DFT results

Q: What does HSE06 hybrid DFT give for Zn2PCl (P3m1) (+2% biaxial strain in the (0001) plane)?
A: The calculated band gap is 0.50 eV.

Task: estimate the r2SCAN meta-GGA result for rhombohedral Ti3Ni4 (R-3) (applied [11-20]–[1-100] shear of +2.25%).
Answer: density of states within about 0.4 eV of the Fermi level 0.786 states/eV per atom, energy relative to the unstrained cell 0.876 meV/atom and shear stress 0.947 GPa

Q: What does DFT (PBEsol) give for monoclinic InGaSb2 (Cm) (+1.2% biaxial strain parallel to (100))?
A: The volume is 32.0 Å³/atom.

Task: estimate the DFT-LDA result for monoclinic SnMgGe2N4 (Cm).
Answer: formation energy -0.44 eV/atom

Task: estimate the MACE-MPA-0+D3(BJ) (machine-learned potential) result for orthorhombic In2Al2PSb3 (Pmm2) (remark: without LO-TO splitting).
Answer: highest zone-center phonon frequency 396 cm-1

Task: estimate the DFT (PBEsol) result for monoclinic BaPbZr2O6 (Cm) (remark: doubtful).
Answer: hole mass (harmonic mean over directions) 1.628 m_e

Q: What does rVV10 give for rutile tungsten dioxide (at a pressure of 2.5 GPa)?
A: The density of states within about 0.2 eV of the Fermi level is 0.271 states/eV per atom.

Task: estimate the PBE0 result for tetragonal Cs2PbSnBr6 (P4/mmm) (-1.2% biaxial strain parallel to (110)).
Answer: calculated smallest direct gap 2.359 eV

Q: What does r2SCAN meta-GGA give for tetragonal LaBiAl2O6 (P4_2/mcm) (at a pressure of 12 GPa)?
A: The volume is 10.3 Å³/atom.

Q: What does rev-vdW-DF2 give for Tl4Ga4SSe7 (Pm) (+1% biaxial strain in the (001) plane)?
A: The energy relative to the unstrained cell is 1.153 meV/atom and the mean in-plane stress, positive in tension is 0.690 GPa.

Q: What does GW (G0W0 from LDA) give for orthorhombic ZrSnO4 (Cmmm)?
A: The calculated smallest direct gap is 3.915 eV.

Q: What does DFT-LDA give for diamond cubic silicon (Fd-3m)?
A: The calculated smallest direct gap is 2.525 eV.
When it is measured, the smallest direct gap is 3.4 eV (298 K, at Γ).

Q: What does DFT (PBE) give for LiCoO2 (P4/mmm)?
A: The net magnetic moment is 0.61 μB/atom.

Task: estimate the DFT (PBE) result for orthorhombic TaWCN (Pmm2).
Answer: density of states within about 0.2 eV of the Fermi level 0.091 states/eV per atom

Task: estimate the DFT (PBEsol) result for tetragonal Sr2HfSnO6 (P4/m).
Answer: formation energy -2.87 eV/atom

Q: What does DFT (PBEsol) give for monoclinic K2LaScTe4 (C2/m)?
A: The lowest optical phonon at the zone centre (negative if imaginary) is 59.44 cm⁻¹.